Simulation summary

DFT-r2SCAN run on monoclinic NaPS [P2₁/m] finished: hole mass (harmonic mean over directions) = 0.446 m_e
r²SCAN+SOC run on YCuSSe [Cmm2] finished: hole mass (harmonic mean over directions) = 1.014 m_e
DFT-PBEsol run on Pb5S4Te [I-4m2] finished: hole mass (harmonic mean over directions) = 0.587 m_e
SOGGA run on rhombohedral Ga₂Al₃P₂Sb₃ [R3m] finished: hole mass (harmonic mean over directions) = 0.158 m_e
DFT-r2SCAN run on rhombohedral Y₂In₂BN₅ [R3̄m] finished: hole mass (harmonic mean over directions) = 0.671 m_e
rev-vdW-DF2 run on monoclinic HfZr₂SSe₅ [Cm] finished: hole mass (harmonic mean over directions) = 0.500 m_e, highest zone-centre vibration of the computed cell = 292.6 cm⁻¹
DFT-PBEsol run on AuInAt4 [I-4] finished: hole mass (harmonic mean over directions) = 0.318 m_e, shear modulus (Hill average) = 5.55 GPa, Young's modulus (Hill average) = 14.07 GPa, elastic constant C11 = 13.68 GPa, elastic constant C12 = 6.75 GPa
vdW-DF-cx run on rhombohedral MgZn₃S₂Te₂ [R3m] finished: hole mass (harmonic mean over directions) = 0.357 m_e
DFT-PBEsol run on triclinic Zn₄SeS₃F₄ [P1] (remark: doubtful) finished: hole mass (harmonic mean over directions) = 4.121 m_e
DFT-r2SCAN run on CdZnSi2As4 [I-4] finished: hole mass (harmonic mean over directions) = 0.202 m_e
LAK run on Ti4Pt4SnSi3 [P-43m] finished: hole mass (harmonic mean over directions) = 0.672 m_e
TASK run on cubic InHgF₃ [Pm3̄m] (remark: doubtful) finished: hole mass (harmonic mean over directions) = 0.598 m_e
AM05 run on cubic LaAlF₆ [Fm3̄m] (remark: doubtful) finished: hole mass (harmonic mean over directions) = 5.588 m_e
DFT-r2SCAN run on HgAlSF [P3m1] finished: hole mass (harmonic mean over directions) = 0.708 m_e
PBEsol+D3(BJ)-ATM run on tetragonal In₂Al₂SbAs₃ [P4̄m2] finished: hole mass (harmonic mean over directions) = 0.106 m_e, shear modulus (Hill average) = 28.84 GPa, Young's modulus (Hill average) = 75.18 GPa, elastic constant C11 = 112.0 GPa, elastic constant C12 = 31.39 GPa
TM run on CsGaH2 [Cmcm] finished: hole mass (harmonic mean over directions) = 0.238 m_e
DFT (LDA) run on MgGaAlSe2Te2 [P1] finished: hole mass (harmonic mean over directions) = 0.851 m_e
mBJ run on hexagonal CsSnCO₃F [P6̄m2] finished: hole mass (harmonic mean over directions) = 0.660 m_e
TASK run on monoclinic MgWO₄ [C2/c] (remark: doubtful) finished: hole mass (harmonic mean over directions) = 1.700 m_e
DFT-PBEsol run on SrCaCdAsSb [Cmc21] finished: hole mass (harmonic mean over directions) = 0.252 m_e, shear modulus (Hill average) = 24.31 GPa, Young's modulus (Hill average) = 60.95 GPa, highest zone-centre vibration of the computed cell = 217.8 cm⁻¹, Poisson's ratio (Hill average) = 0.254, longitudinal speed of sound in a polycrystal = 3.798 km/s
DFT-PBEsol run on Na2Li2SnO4 [C2/m] (remark: doubtful) finished: hole mass (harmonic mean over directions) = 1.641 m_e
DFT (LDA) run on tetragonal CaAl₂Se₄ [I422] (remark: doubtful) finished: hole mass (harmonic mean over directions) = 0.585 m_e
DFT-r2SCAN run on Ba2CaZnC4O12 [Pm] (remark: doubtful) finished: hole mass (harmonic mean over directions) = 2.515 m_e
DFT-PBEsol run on rhombohedral YNaOS [R3̄m] finished: hole mass (harmonic mean over directions) = 2.573 m_e, shear modulus (Hill average) = 36.58 GPa, Young's modulus (Hill average) = 92.08 GPa, elastic constant C11 = 119.1 GPa, elastic constant C12 = 53.58 GPa